Computed values

Calculations on Ti-site vanadium in anatase TiO2 in I41/amd (charge +2, spin 1/2, about C1 symmetry, nucleus: Ti with 6 O at 1.84 to 2.07 Å, 2.07 Å from the atom with the most spin) with PBEsol on HSE06 geometries (remark: not checked against measurements; a lower, rearranged state exists) yield an e²qQ/h of ⁴⁷Ti of 19.2 MHz.